r²SCAN+rVV10 predicts that BaPbOTe [Pnma, no. 62] has a computed band gap of 1.8 eV. r2SCAN meta-GGA gives CoGa2Al [Cmcm] a net magnetic moment of 0.0 μB/atom. r2SCAN meta-GGA gives Co2Si-type Ni$_{2}$Ge (100) an adsorption energy of whole CO2 in r2SCAN of -0.34 eV. r²SCAN+U gives NiSO4 [Cmcm] a shear modulus of 59 GPa and a Young's modulus of 146 GPa. r2SCAN meta-GGA gives ScMg$_{2}$Cu [Cmcm, no. 63] a mean energy of a set of vacancies of 0.99 eV. HSE06 hybrid DFT predicts that Cr15Ta16WO88 [R3m] has a computed band gap with spin-orbit coupling of 3.10 eV. r²SCAN+U predicts that PbMn$_{2}$F$_{6}$ [Pnma, no. 62] has a formation energy of -2.8 eV/atom. r2SCAN meta-GGA predicts that Fe$_{2}$Co$_{2}$In [R-3m, no. 166] has a largest atomic moment of 2.98 μB, a magnetisation of 1.62 T, a size of the spin polarisation at Fermi level of 48 % and a lead of parallel spins over the best other order of 108 meV per magnetic atom. HSE06+MBD-FI (on r²SCAN+rVV10's structures) gives Li$_{2}$ReBr$_{6}$ [C2/m, no. 12] (scheme: MBD-FI, parts: layers) (remark: unreliable with an alkali metal) an exfoliation energy in HSE06+MBD-FI of 12.2 meV/Å². r²SCAN+rVV10 gives Al$_{2}$Te$_{2}$Se [Cc, no. 9] a volume of 30 Å³/atom. r2SCAN meta-GGA gives Sc$_{3}$Pt$_{5}$ (20-21) [P-62m, no. 189] a surface energy of 1.6 J/m2. HSEsol predicts that In$_{15}$BTe$_{8}$S$_{16}$ [Cm, no. 8] has a volume of 30 Å³/atom. r²SCAN+rVV10 gives Ca$_{8}$Bi$_{5}$As [I-4, no. 82] a net magnetic moment of 0.0 μB/atom. r2SCAN meta-GGA predicts that LiMg2 [P-3m1] has a net magnetic moment of 0.0 μB/atom. r²SCAN+rVV10 predicts that MoIn$_{7}$Ga$_{8}$Sb$_{16}$ [I-42m, no. 121] has a shear modulus of 21 GPa and a Young's modulus of 55 GPa. r2SCAN meta-GGA predicts that CdAl4Sb4Te [Cm] (no spin) has a volume of 31 Å³/atom. r2SCAN meta-GGA predicts that Si2BAs [R3m] has a density of 3.48 g/cm³, an energy above competing phases of 193 meV/atom and a cohesive energy of 4.52 eV/atom. r2SCAN meta-GGA gives Ti3Ta3N [Fd-3m] a volume of 16 Å³/atom. r²SCAN+rVV10 gives Bi2SbTe [R-3m] a shear modulus of 11 GPa and a Young's modulus of 32 GPa. r²SCANh gives CrVMoO$_{7}$ [P-1, no. 2] a net magnetic moment of 0.0 μB/atom. RPBE predicts that Ta2W5 [R-3m] has an adsorption energy of CO by RPBE of -1.789 eV. r2SCAN meta-GGA predicts that Ca$_{4}$Sb$_{2}$O$_{9}$ [P-3c1, no. 165] has a depth of the self-trapped hole's level of 2.16 eV, a hole self-trapping energy of 0.71 eV and a depth of the level of a hole self-trapped on O of 2.16 eV. HSE06 (on a learned potential's structures, which DFT didn't relax again where its forces were small, with any size correction from that potential's own relaxations, and in HSE06's lattice) predicts that PbNb$_{2}$O$_{6}$ [C2/c, no. 15] (ion: Cu, by: interstitial, directions: 1) has a migration barrier for interstitial Cu along the easiest path, by HSE06 of 0.724 eV. r2SCAN meta-GGA predicts that ZnTe [F-43m] has a formation energy of -0.6 eV/atom. In the lab, ZnTe (F-43m) shows a formation enthalpy of -28.1 kcal/mol (298 K). r2SCAN meta-GGA gives CsYF$_{4}$ [Cmcm, no. 63] a formation energy of -3.9 eV/atom. r2SCAN meta-GGA predicts that MgGe$_{64}$ [P-43m, no. 215] (no spin) has a density of 5.21 g/cm³, a cohesive energy of 3.81 eV/atom and a states at Fermi level of 0.172 per eV per atom. r²SCAN+rVV10 predicts that ZrTe$_{3}$ [P2$_{1}$/m, no. 11] has a barrier to sliding of 2.30 meV/Å² and a barrier to sliding, at the harder gap if there are two of 2.30 meV/Å². r²SCAN+rVV10 predicts that Th$_{3}$Pd$_{4}$ (10-10) [R-3, no. 148] has a work function of 3.2 eV. r2SCAN meta-GGA predicts that a neutral carbon vacancy defect in α-WC has an energy of a vacancy of the most electronegative element of 2.61 eV and a change of the net moment by a vacancy of 0.00 μB. r²SCAN+rVV10 predicts that PbNb$_{6}$Te$_{8}$ [P-3, no. 147] has a surface energy of the lowest termination of the easiest face of 0.34 J/m² and a work function of the lowest termination of the easiest face of 4.71 eV. r2SCAN meta-GGA gives Zn16AuSi15O48 [P1] a computed band gap of 0.7 eV. r2SCAN meta-GGA gives the (010) surface of beta-MgMoO4 [C2/m] a surface energy of 0.5 J/m2.